* trigonal ScHfCS [No. 164]: r2SCAN formation energy per atom -1.52 eV per atom
* orthorhombic K5MnH8 [No. 65]: r2SCAN formation energy per atom -0.19 eV per atom
* monoclinic Au8InGe2 [No. 12]: r2SCAN formation energy per atom 0.04 eV per atom
* tetragonal BaPdO2 [No. 123]: r2SCAN formation energy per atom -1.76 eV per atom
* orthorhombic CaNiSn3 [No. 65]: r2SCAN formation energy per atom -0.41 eV per atom
* hexagonal Nb4C2AsS [No. 187]: r2SCAN formation energy per atom -0.84 eV per atom
* ReAlSi [P4/nmm]: r2SCAN formation energy per atom -0.52 eV per atom
* W2Rh9Cu [P4/mmm]: r2SCAN formation energy per atom -0.19 eV per atom
* rhombohedral BaSr4Al9 [No. 166]: r2SCAN formation energy per atom -0.30 eV per atom
* tetragonal Rb5AgPoO2 [No. 123]: r²SCAN+rVV10 formation energy per atom -1.08 eV per atom
* Sc6NiSb2 [P-62m]: r2SCAN formation energy per atom -0.70 eV per atom
* orthorhombic CaIn4Se7 [No. 31]: r²SCAN+rVV10 formation energy per atom -0.87 eV per atom
* Ta5In [Cmmm]: r2SCAN formation energy per atom 0.02 eV per atom
* monoclinic RbHgPuTe3 [No. 11]: r²SCAN+rVV10 formation energy per atom -1.01 eV per atom
* monoclinic C8H2ClIN2S2Se2 [No. 7]: r²SCAN+rVV10 formation energy per atom 0.29 eV per atom
* hexagonal IrPtZn4Si2 [No. 187]: r2SCAN formation energy per atom -0.42 eV per atom
* tetragonal Y5PdIn4 [No. 123]: r2SCAN formation energy per atom -0.67 eV per atom
* tetragonal NbNi3Al2 [No. 123]: r2SCAN formation energy per atom -0.51 eV per atom
* Na6MgS4 [P63mc]: r2SCAN formation energy per atom -1.36 eV per atom
* tetragonal Zr2MnZn [No. 123]: r2SCAN formation energy per atom -0.13 eV per atom
* Rb2TiTeSe2 [C2/m]: r²SCAN+rVV10 formation energy per atom -1.33 eV per atom
* tetragonal TlAg2MnS4 [No. 121]: r2SCAN formation energy per atom -0.33 eV per atom
* Cs2KNiF6 [I4/mmm]: r²SCAN+U formation energy per atom -2.67 eV per atom
* monoclinic Tl2UPu2S6 [No. 12]: r²SCAN+rVV10 formation energy per atom -1.56 eV per atom
* Sc2FeGeSi [C2/m]: r2SCAN formation energy per atom -0.67 eV per atom
* brannerite-type PuTi2O6: r²SCAN+U formation energy per atom -3.40 eV per atom
* CeGdCu2O2S2 [P4mm]: r2SCAN formation energy per atom -2.21 eV per atom
* tetragonal (NH4)2CuBr4·2H2O [No. 136]: r²SCAN+rVV10 formation energy per atom -0.70 eV per atom
* orthorhombic Sr3NiZn2 [No. 62]: r2SCAN formation energy per atom -0.14 eV per atom
* orthorhombic Zr3Ni2Zn9 [No. 71]: r2SCAN formation energy per atom -0.31 eV per atom
* monoclinic Rb3NpS4 [No. 13]: r²SCAN+rVV10 formation energy per atom -1.53 eV per atom
* monoclinic Ba2CaF8 [No. 8]: r2SCAN formation energy per atom -3.40 eV per atom